{"compound": "Na3HSe", "space_group": "Pm-3m", "method": "r²SCAN, averaged at 300 K", "mean hole mass [mₑ]": 1.19}